stibnite antimony trisulfide, tungsten interstitial by r2SCAN+rVV10 (remark: this charge state isn't settled) → W–S nearest-neighbour bond length for charge +6 2.17 Å, W–S nearest-neighbour bond length for charge +5 2.18 Å, W–S nearest-neighbour bond length for charge +3 2.42 Å, W–S nearest-neighbour bond length for charge 0 2.15 Å, W–S nearest-neighbour bond length for charge -1 2.23 Å, W–S nearest-neighbour bond length for charge -4 2.32 Å